DFT results

Compound; Symmetry; Case; Method; Remark; Result; experimental value
trigonal BGaInN3; P3m1; -; rev-vdW-DF2; -; density of states within about 0.4 eV of the Fermi energy 0.385 states/eV per atom; -
tetragonal Ag2NbO6Ta; P4/mmm; -; DFT (PBE); -; E_f -1.9 eV atom⁻¹; -
orthorhombic BaO6PbSrTi; Pmm2; +0.8% (001) biaxial strain; r2SCAN meta-GGA; -; "E_strain 1.525 meV per atom; average in-plane stress (tensile positive) 2.154 GPa"; -
KLiS2; P63/mmc; -; DFT (PBEsol); without LO-TO splitting; highest Γ-point phonon frequency 503 cm⁻¹; -
2H-Si0.5Ge0.5; -; -; HSE06@PBE; -; calculated direct band gap 1.040 eV; -
Co3Al5; Pm; -; PET-OMat-S (machine-learned potential); -; E_f -0.3 eV atom⁻¹; -
NbOCl3; P42/mnm; -3.6% biaxial strain in the (001) plane; r2SCAN+D3(BJ); -; "unit cell dimension a 10.53 Å; c-axis lattice parameter 3.805 Å; mass density 3.390 g cm⁻³; avg. NN distance r_NN 2.183 Å; smallest first-neighbour distance of chlorine 2.268 Å; longest center-to-vertex distance in the Cl coordination polyhedron 2.546 Å"; "unstrained NbOCl3 (P42/mnm): density = 3.05 g/cm³; unstrained NbOCl3 (tetragonal, P42/mnm): a = 10.87, c = 3.96 Å"
orthorhombic Au3Pd3Sn2; Pmm2; -0.8% (001) biaxial strain; r2SCAN+rVV10; -; calculated E_gap 0.0 eV; -